DFT results

monoclinic In2Ga2P3As (Cm, no. 8), Cd-for-In substitution (next to 4 P), 1 out of 8 / DFT-r2SCAN / lattice constant a 15.11 Å / b lattice parameter 4.026 Å / c-axis length 6.977 Å / mean distance between the dopant and its 4 nearest neighbours 2.534 Å / change in average atomic volume -0.309 %
CsCl-type RuSi (Pm-3m), Fe substituting for Si, 1 in 16 / DFT-r2SCAN / lattice constant a 2.916 Å / mean distance between the dopant and its 8 nearest neighbours 2.564 Å / change in average atomic volume 0.248 %
orthorhombic MgLa2Ir3Ge4 (magnesium lanthanum iridium germanide) (C222, no. 21), Pb-for-Ge substitution (site 1 of 3), 1 out of 12 / DFT-r2SCAN / lattice constant a 6.167 Å / b lattice parameter 6.164 Å / c-axis length 10.43 Å / mean distance between the dopant and its 4 nearest neighbours 2.669 Å / change in average atomic volume 1.899 %
rhombohedral Li3SbS3 (R-3, no. 148), Mg-for-Sb substitution, 1 out of 4 / DFT-r2SCAN / lattice constant a 6.981 Å / c-axis length 19.53 Å / mean distance between the dopant and its 3 nearest neighbours 2.651 Å / change in average atomic volume -6.064 %
baddeleyite-type TiO2 (P2_1/c, no. 14), Pd-for-Ti substitution, 1 out of 8 / DFT-r2SCAN / lattice constant a 4.846 Å / b lattice parameter 4.815 Å / c-axis length 5.125 Å / mean distance between the dopant and its 7 nearest neighbours 2.103 Å / change in average atomic volume 1.936 %
monoclinic In3PAs2 (P2_1, no. 4) / DFT-r2SCAN / lattice constant a 4.265 Å / b lattice parameter 7.001 Å / c-axis length 11.28 Å
tetragonal Cs2MnFeC6N6 (I4/mmm, no. 139), B-for-C substitution, 1 out of 12 / DFT-PBEsol / lattice constant a 7.037 Å / c-axis length 9.902 Å / ⟨dNN⟩ at the dopant site 1.288 Å / change in average atomic volume 0.541 %
triclinic AgZnInS3 (silver zinc indium sulfide) (P1, no. 1) / DFT-r2SCAN / lattice constant a 3.958 Å / b lattice parameter 5.750 Å / c-axis length 6.945 Å / ρ 4.670 g/cm3 / mean nearest-neighbour distance 2.381 Å / average distance from In to its 4 nearest neighbors 2.479 Å
Co6SiGe2 (P-62m), Ga substituting for Ge, 1 in 6 / DFT-r2SCAN / lattice constant a 6.613 Å / c-axis length 2.701 Å / change in average atomic volume 0.041 %
Co2B (I4/mcm), V substituting for Co, 6.25% V / DFT-r2SCAN / lattice constant a 4.971 Å / c-axis length 4.218 Å / mean distance between the dopant and its 15 nearest neighbours 2.473 Å / change in average atomic volume 1.028 %
triclinic intermetallic Pt2Cu (P-1, no. 2) / DFT-r2SCAN / lattice constant a 5.411 Å / b lattice parameter 5.411 Å / c-axis length 6.688 Å
AlB2-type VB2 (P6/mmm, no. 191) / DFT-PBEsol / lattice constant a 2.983 Å / c-axis length 2.988 Å [measured: a = 2.998, c = 3.055 Å (C32 (AlB2 type))]
orthorhombic ordered Cd0.25Hg0.75Te (Pmn2_1, no. 31), Bi-for-Te substitution (site 2 of 3), 1 out of 16 / DFT-r2SCAN / lattice constant a 9.218 Å / b lattice parameter 8.052 Å / c-axis length 7.666 Å / mean distance between the dopant and its 4 nearest neighbours 2.830 Å / change in average atomic volume 0.208 %
Zr2VC (P63/mmc) / DFT-r2SCAN / lattice constant a 3.276 Å / c-axis length 14.38 Å / ρ 6.100 g/cm3 / mean nearest-neighbour distance 2.471 Å / minimum atomic pair distance r_min 2.311 Å
tetragonal Y2GeMoO8 (I-4, no. 82) / DFT-r2SCAN / lattice constant a 5.094 Å / c-axis length 11.04 Å
hexagonal Ti4GaC2S (P-6m2, no. 187) / DFT-r2SCAN / lattice constant a 3.136 Å / c-axis length 12.27 Å / ρ 5.042 g/cm3 / mean nearest-neighbour distance 2.261 Å / minimum atomic pair distance r_min 2.121 Å